Ba₂MgWN₄ (Pmmn, No. 59) by r²SCAN (remark: elastically unstable) => 11 component of the elastic stiffness tensor in Voigt notation 189 GPa, 12 component of the elastic stiffness tensor in Voigt notation 36.3 GPa, 13 component of the elastic stiffness tensor in Voigt notation 50.7 GPa, 22 component of the elastic stiffness tensor in Voigt notation 141 GPa, 23 component of the elastic stiffness tensor in Voigt notation 61.4 GPa, 33 component of the elastic stiffness tensor in Voigt notation 170 GPa
SrNiPtSi₂ (I-4m2, No. 119) by r²SCAN => L* 68, CIE a* 9, CIELAB b* 1, chroma in the CIE L*a*b* colour space 9
K₂MoH₇ (C2/c, No. 15) by r²SCAN => m_e*[001] 0.55 m₀, electron effective mass along [010] 28 m₀
LaY2Ga6 (P6/mmm) by r²SCAN => 5d orbital population per La atom (occupied states) 2.2, centroid of the occupied La 5d PDOS (E_F = 0) -2.06 eV, 4f orbital population per La atom (occupied states) 0.1, centroid of the occupied La 4f PDOS (E_F = 0) -1.69 eV, 4d orbital population per Y atom (occupied states) 1.9, centroid of the occupied Y 4d PDOS (E_F = 0) -1.89 eV
Sc₃ZnC (Pm-3m, No. 221) by r²SCAN => average QTAIM atomic volume of Sc 12.3 Å³, average QTAIM atomic volume of Zn 35.6 Å³, average QTAIM atomic volume of C 18.1 Å³
CaFe₂Al₁₀ (Cmcm, No. 63) by r²SCAN => nearest-neighbour bond length d(Fe–Al) 2.51 Å, closest Al–Al contact distance 2.55 Å, nearest-neighbour bond length d(Ca–Al) 3.09 Å
Mg₂NiIrO₆ (P2₁/c, No. 14) by r²SCAN+U => Pugh ratio (K/G) 2.09, speed of sound (longitudinal) 6.34 km/s, shear-wave speed c_s 3.43 km/s, average speed of sound 3.82 km/s, Debye temp. 530 K, glass limit of κ_lat 1.6 W/m-K
C₁₀H₈I₃N₂Sb (P-1, No. 2) by r²SCAN+rVV10 => 11 component of the elastic stiffness tensor in Voigt notation 22.6 GPa, 12 component of the elastic stiffness tensor in Voigt notation 25.5 GPa, 13 component of the elastic stiffness tensor in Voigt notation 5.6 GPa, 22 component of the elastic stiffness tensor in Voigt notation 59.3 GPa, 23 component of the elastic stiffness tensor in Voigt notation 4.9 GPa, 33 component of the elastic stiffness tensor in Voigt notation 18.4 GPa
C₂₂H₂₄N₂O₆ (P-1, No. 2) by r²SCAN+rVV10 shifted to the HSE06 gap => refractive index at 589 nm for light polarized at 50° to a 1.57, refractive index at 589 nm for light polarized at 40° to a 2.00, RI at 589 nm (23° from the c axis) 2.16
CeSnCl₆ (P-31c, No. 163) by r²SCAN+rVV10 => average net Bader charge per Ce atom 2.20 e, average net Bader charge per Sn atom 1.45 e, average net Bader charge per Cl atom -0.61 e
Fe₇Al₄Ge₆ (Im-3m, No. 229) by r²SCAN => average QTAIM atomic volume of Fe 12.7 Å³, average QTAIM atomic volume of Al 8.9 Å³, average QTAIM atomic volume of Ge 17.3 Å³
KYGeSe₄ (P2₁, No. 4) by r²SCAN+rVV10 => E above hull 0.0 meV atom⁻¹, cohesive energy 4.19 eV atom⁻¹, ρ 4.37 g/cm^3
LaAu₃In₄ (P4/mmm, No. 123) by r²SCAN => ρ × λ (worst axis) 29.3 ×10⁻¹⁶ Ω m²
Ru4InSn6 (I-42m) by r²SCAN => nearest-neighbour bond length d(Ru–Sn) 2.59 Å, nearest-neighbour bond length d(Ru–In) 3.16 Å
C₅H₇Cl₃O (P2₁/c, No. 14) by r²SCAN+rVV10 => formation energy per atom -0.24 eV atom⁻¹
LaGdS₂ (R-3m, No. 166) by r²SCAN => real relative permittivity (n² − k²) at 633 nm -4.6, imaginary part of the dielectric function at 633 nm 2.8
BaSr2Al4 (Immm) by r²SCAN => orbital-resolved DOS at E_F for Ba 5d (eV⁻¹ per Ba atom) 0.67, orbital-resolved DOS at E_F for Sr 4d (eV⁻¹ per Sr atom) 0.56, orbital-resolved DOS at E_F for Al 3p (eV⁻¹ per Al atom) 0.74
Ti₄Mo₃Rh (Pmmm, No. 47) by r²SCAN => 44 component of the elastic stiffness tensor in Voigt notation 76.6 GPa, 55 component of the elastic stiffness tensor in Voigt notation 31.6 GPa, 66 component of the elastic stiffness tensor in Voigt notation 22.2 GPa
Na2TlYBr6 (R3) by r²SCAN+rVV10 => V/N 32.3 Å³/atom
AgTe₂Se₄ (P-1, No. 2) by r²SCAN+rVV10 => σ_abs/V for a small spherical nanoparticle in water at λ = 400–700 nm 10 μm²/μm³, σ_abs/V for a small spherical nanoparticle in water at λ = 700–1350 nm 3.7 μm²/μm³
ScTaP (Pnma) by r²SCAN => V/N 16.9 Å³/atom
Zr₃InCN (P-3m1, No. 164) by r²SCAN => interband ε_2 at 3 eV 12, interband ε_2 at 5 eV 9.4
Cu₂PdGa (P4/mmm, No. 123) by r²SCAN => 3d orbital population per Cu atom (occupied states) 9.7, centroid of the occupied Cu 3d PDOS (E_F = 0) -3.20 eV, 4d orbital population per Pd atom (occupied states) 9.4, centroid of the occupied Pd 4d PDOS (E_F = 0) -3.78 eV, 4s orbital population per Ga atom (occupied states) 1.3, centroid of the occupied Ga 4s PDOS (E_F = 0) -7.21 eV
ZnInSb2 (I-42d) by r²SCAN+rVV10 => size of the In NMR quadrupolar coupling C_Q 4.29 MHz, max. NQR freq. (In) 0.715 MHz, Sb-site V_zz -6.79 ×10²¹ V/m², asymmetry parameter of the electric field gradient at Sb 0.65, size of the Sb NMR quadrupolar coupling C_Q 89.1 MHz, max. NQR freq. (Sb) 25.0 MHz